Q: What does PBEsol+DMFT give for VRe8 in I4/mmm?
A: The largest lasting moment of a d shell in the paramagnet is 0.154 μB, the largest instantaneous moment of a d shell is 1.739 μB and the mass enhancement of the quasiparticles is 1.030.

Q: What does DFT (PBEsol) give for La2GaAl2Sn in P-6m2?
A: The volume is 24.8 Å³ per atom.

Task: estimate the DFT-LDA result for Ta4SiC2P in P-6m2.
Answer: density of states within about 0.2 eV of the Fermi level 0.270 states/eV per atom

Q: What does HSEsol give for InSeBr in P3m1?
A: The onset of strong absorption (10 per μm) is 3.126 eV, the reflectance at 589 nm is 19.93 %, the refractive index at 589 nm is 2.613, the extinction coefficient at 589 nm is 0.000, the refractive index at 193 nm is 2.456 and the extinction coefficient at 193 nm is 2.008.

Task: estimate the mBEEF result for Mn5Fe2Ni7 in P4/mmm.
Answer: net magnetic moment 2.25 μB per atom

Task: estimate the HSE12 result for TaNiAgAl in F-43m.
Answer: density of states within about 0.2 eV of the Fermi level 0.389 states/eV per atom, mean Fermi velocity 4.756 10⁵ m/s, shear modulus (Hill average) 45.66 GPa, Young's modulus (Hill average) 125.3 GPa, elastic constant C11 185.2 GPa and elastic constant C12 152.3 GPa

Task: estimate the r2SCAN meta-GGA result for Ba2IrO4 in I4/mmm (-1% biaxial strain in the (001) plane).
Answer: volume 15.2 Å³ per atom

Q: What does rMGGAC give for Fe4Pt3Mn in Pmmm?
A: The net magnetic moment is 2.16 μB per atom.